First-principles data

| formula | symmetry | case | method | remark | ⁹³Nb quadrupolar coupling constant (C$_{Q}$) [MHz] |
|---|---|---|---|---|---|
| monoclinic HfO2 | P21/c | Nb on Hf's site next to Sn on Hf's site, charge 0, spin 1/2, about C1 symmetry, nucleus: Nb with 7 O at 1.98 to 2.27 Å, part of the defect and with the most spin | r²SCAN on HSE06 geometries | not checked against measurements | 116 |